PET-OMat, Reuss's bound at 300 K, on a structure that the potential relaxed and DFT didn't run on alpha-Ti (P63/mmc) finished: bulk modulus = 87 GPa [experiment: bulk modulus 110 GPa (commercial purity)]
RPBE run on fluorite-type strontium dichloride finished: bulk modulus = 28 GPa [experiment: bulk modulus 34.3 GPa]
HSEsol run on cubic NdB6 (neodymium hexaboride) (Pm-3m) finished: bulk modulus = 187 GPa [experiment: bulk modulus 205 GPa (200 K, from elastic constants)]
revPBE run on hexagonal SrIn2As2 (P6_3/mmc) finished: bulk modulus = 39 GPa
AM05 run on HgTe (F-43m) finished: bulk modulus = 39 GPa [experiment: bulk modulus 43 GPa (zincblende)]
revPBE+D3 run on Mg10Si3O14(OH)4 (Pnn2) finished: bulk modulus = 144 GPa [experiment: Mg10Si3O14(OH)4 (superhydrous phase B, Pnnm): bulk modulus 132.2 GPa (300 K, Birch-Murnaghan fit, pressure derivative fixed at 5.8, in situ X-ray diffraction)]
LAK, under hydrostatic pressure run on TbPO4 (I41/amd) finished: bulk modulus = 149 GPa
optB86b-vdW run on skutterudite CeFe4P12 finished: bulk modulus = 164 GPa [experiment: bulk modulus 162 GPa (filled skutterudite, high-pressure X-ray diffraction)]
HSE06+D3 run on sillenite-type Bi12TiO20 finished: bulk modulus = 68 GPa
r²SCANh run on C15 ZrMo2 finished: bulk modulus = 203 GPa [experiment: bulk modulus 200.4 GPa (C15, sample with 5% Mo second phase, 0.7% porosity, ultrasonic velocities)]
r²SCAN0 run on antifluorite sodium monosulfide (Fm-3m) finished: bulk modulus = 32 GPa [experiment: bulk modulus 49.4 GPa (antifluorite, isothermal, literature value used as model input)]
GGA-PBEsol run on nantokite (copper monochloride) finished: bulk modulus = 63 GPa [experiment: bulk modulus 39.33 GPa (zincblende, single crystal, adiabatic, ultrasonic pulse)]